First-principles data

formula	symmetry	case	theory	energy relative to the unstrained structure [meV per atom]	shear stress [GPa]
S1 Se7 W4	Cm	[001]–[010] shear strain: +1.5%	PET-OMat-S+D3(BJ) (machine-learned potential)	1.043	1.137